## copper gallium scandium oxide Cu2GaScO4 (P-3m1)
DFT-PBEsol results
C33: 440.5 GPa
C44: 22.89 GPa

## zirconium titanate (Pmma), ε_biax = -4.5% in the (001) plane
DFT-r2SCAN results
mean atomic volume: 12.5 A^3/atom